Calculated properties

Task: estimate the r2SCAN molecular dynamics result for the recoil ejection of SiCl from the surface of initially bare Si(100), with buckled dimers (p(2×2)), then modified (added Cl: 3.4 per nm²) (kick along the outward normal to the group SiCl as a whole, which has 3 Si-Si bonds to the surface and whose Si lies 1.94 Å below the highest atom, 1.18 nm² cell at 0 K, one trajectory after a recoil of 9.252 eV).
Answer: SiCl displacement along the outward normal at t = 119.84 fs 3.50 Å and SiCl displacement along the outward normal at t = 157.23 fs 4.04 Å